Simulation summary

Formula	Symmetry	Case	Method	Result
Y2MnS4	Cmc21	(130) surface, ending in S over Y and S	r²SCAN	moment within spheres of topmost atoms (Mn) 4.31 μB
(001)-oriented KCdCl$_3$ surface	Pnma, No. 62	terminated by Cl over Cd	r²SCAN+rVV10	filled surface states above valence top 0.45 eV; tensile surface stress averaged over directions 0.0 N/m